crystal	symmetry	case	functional	remark	result
β-silicon nitride	P63/m, no. 176	antisite Si on the N sublattice neighboring a Mg atom occupying a Si lattice site, N site, CN = 3 (Si), d_avg = 1.73 Å, M = 1 μB (q = 0), 0 μB (q = -1), metastable at q = 0	DD-r²SCAN	it has rearranged away from the named sites; such values missed their lab check	Eem for electron capture at q = 0 (vertical, if radiative) 1.78 eV; vertical photoionization energy for electron emission from charge state -1 3.94 eV; vertical luminescence energy for valence-band hole capture, initial defect charge -1 3.01 eV; vertical valence-band-to-defect transition energy, initial charge 0 5.17 eV
monoclinic ZrO2	P21/c	interstitial Zr, net spin 1 μB at charge +1 and 0 μB at charge 0	DD-r²SCAN	such values missed their lab check	Eem for electron capture at q = +1 (vertical, if radiative) 0.34 eV; vertical photoionization energy for electron emission from charge state 0 1.60 eV
monoclinic HfO2	P21/c	Sn on Hf's site next to interstitial H, net spin 0 μB at charge -1 and 1 μB at charge -2, in a metastable form at charge -2	HISS	one charge is never the lowest (negative U); the pair isn't bound at some charges; the host also self-traps holes; such values missed their lab check	vertical luminescence energy for valence-band hole capture, initial defect charge -2 4.46 eV
wurtzite aluminum nitride	-	missing N atom neighboring a missing Al atom, μ_tot(q = +3) = 1 μB, μ_tot(q = +2) = 0 μB, q = +2 in a metastable atomic configuration	DD-r²SCAN	the spin is unsure; may be a broken-symmetry spin state; such values missed their lab check	Eem for electron capture at q = +3 (vertical, if radiative) 4.91 eV; vertical photoionization energy for electron emission from charge state +2 6.46 eV; vertical luminescence energy for valence-band hole capture, initial defect charge +2 0.19 eV; vertical valence-band-to-defect transition energy, initial charge +3 1.74 eV
diamond (carbon)	-	vacancy neighboring a Mg substitutional, N↑ − N↓ equivalent to 1 μB at q = +1 and 0 μB at q = 0	r2SCAN meta-GGA	the spin is unsure; may be a broken-symmetry spin state; such energies were too low in their lab check	Eem for electron capture at q = +1 (vertical, if radiative) 4.20 eV; vertical valence-band-to-defect transition energy, initial charge +1 0.15 eV
HfZrO4	Pc	Fe on Hf's site, net spin 4 μB at charge +2 and 5 μB at charge +1, in a metastable form at charge +1	HSE06 hybrid DFT	the same atoms are lower as another defect; a lower electronic state was found; such energies were too low in their lab check	Eem for electron capture at q = +2 (vertical, if radiative) 3.71 eV
zinc-blende gallium arsenide	-	Bi atom occupying a Ga lattice site, N↑ − N↓ equivalent to 0 μB at q = +2 and 1 μB at q = +1	HISS	such values missed their lab check	Eem for electron capture at q = +2 (vertical, if radiative) 1.07 eV; vertical photoionization energy for electron emission from charge state +1 1.36 eV; vertical luminescence energy for valence-band hole capture, initial defect charge +1 0.36 eV; vertical valence-band-to-defect transition energy, initial charge +2 0.65 eV